First-principles data

Formula & Case & Theory & Remark & Result \\
\hline
TiSi$_{2}$O$_{6}$ in the amorphous state & one Ne atom, at one cell's bottleneck, in a ring of 3 Ti, 4 Si and 7 O atoms, centred 2.22 Å from the nearest atom of the undisturbed glass, closest contact Ne to O 2.40 Å, at the transition state & r²SCAN+rVV10 & a learned potential made the glass & highest harmonic normal-mode frequency of the gas species with the glass network fixed 280 1/cm; 2nd highest harmonic frequency from the guest-only partial Hessian 210 1/cm \\
CHCCHC adsorbed on Al/Cu-terminated θ-CuAl2(101) & - & rev-vdW-DF2 & - & sum of net atomic Bader charges over the adsorbate -3.70 e; work function change upon adsorption at one adsorbate per 1.41 nm² -0.22 eV; largest harmonic frequency of the adsorbed species 2970 1/cm \\
SiH$_{3}$CH$_{3}$* → SiH$_{2}$CH$_{3}$* + H* on Ni/Si-terminated NiSi(111) with 0.6 iPr-dad per nm² & 1.54 nm² cell, iPr-dad: 1,4-diisopropyl-1,4-diazabutadiene & rev-vdW-DF2 & this method missed its lab check on clean surfaces' barriers; the saddle is mainly another motion than the bond's breaking; the clean surface's cell may differ in width; it binds differently on the clean surface & difference in gas-referenced transition-state energy between the covered and clean surfaces (covered − clean) 0.03 eV \\
magnesia & Hg at the Mg position (Hg$_{\mathrm{Mg}}$), total magnetic moment 2 μB for q = +2 and 1 μB for q = +1 & DD-r²SCAN & such values missed their lab check & photoluminescence linewidth at 0 K for recombination of a conduction-band electron with the defect in charge state +2 0.69 eV \\